MoCdN2 [P63mc, hexagonal], in the ZnMoN2 lattice / GGA-PBEsol / DOS near EF (about ±0.2 eV): 0.071 states/eV per atom
Co3ZrV2 [P4/mmm, tetragonal] / N12 / DOS near EF (about ±0.2 eV): 1.106 states/eV per atom / spin polarization near the Fermi level: 22.21 % / highest spin moment of any atom: 1.065 μ_B / MCA energy (positive for easy-axis anisotropy): -0.014 meV atom⁻¹ / magnetocrystalline anisotropy energy density (positive for an easy axis): -0.179 MJ/m³ / orbital moment of the most magnetic element: 0.017 μ_B
BiDySr2O6 [Fm-3m, cubic], at p = 4 GPa / rMS-RPBEl / DOS near EF (about ±0.2 eV): 0.343 states/eV per atom / spin polarization near the Fermi level: -99.16 % / highest spin moment of any atom: 4.851 μ_B
Mo2W7 [P-3m1] / BEEF-vdW / DOS near EF (about ±0.2 eV): 0.496 states/eV per atom
Ta2Te3 [C2/m, monoclinic], biaxially strained by -0.5% in the (001) plane / r2SCAN+D3(BJ) / DOS near EF (about ±0.2 eV): 0.349 states/eV per atom / strain energy: 0.522 meV atom⁻¹ / half-trace of the in-plane stress tensor (compression negative): -0.519 GPa
ordered Ba0.5Ca0.5Mn2As2 [Pm, monoclinic], ε_biax = +2% in the (001) plane, all other strains zero / GGA-PBEsol / DOS near EF (about ±0.2 eV): 0.736 states/eV per atom / spin polarization near the Fermi level: 2.91 % / highest spin moment of any atom: 3.150 μ_B / strain energy: 5.277 meV atom⁻¹ / half-trace of the in-plane stress tensor (compression negative): 1.988 GPa
KPbTa2O6 [Fm-3m], -1% uniaxial strain along [110] / OFR2 / DOS near EF (about ±0.2 eV): 0.247 states/eV per atom
Ta5Sb [P2/m, monoclinic] / MS-B86bl / DOS near EF (about ±0.2 eV): 0.649 states/eV per atom
MnHf2Te4 [C2/m, monoclinic] / r²SCAN / DOS near EF (about ±0.2 eV): 0.415 states/eV per atom / spin polarization near the Fermi level: 3.52 % / highest spin moment of any atom: 4.153 μ_B
RuCr3Mo2Mn2 [Pmmm, orthorhombic] / BEEF-vdW (remark: doubtful) / DOS near EF (about ±0.2 eV): 0.964 states/eV per atom / spin polarization near the Fermi level: 54.31 % / highest spin moment of any atom: 2.918 μ_B
B20 nickel monosilicide [P213, cubic], +3% [001]/[110] shear strain / r²SCAN / DOS near EF (about ±0.2 eV): 0.308 states/eV per atom / strain energy: 2.479 meV atom⁻¹ / shear stress σs: 2.191 GPa
FeRe3 [P63/mmc, hexagonal] / HSE / DOS near EF (about ±0.2 eV): 0.515 states/eV per atom / spin polarization near the Fermi level: -31.99 %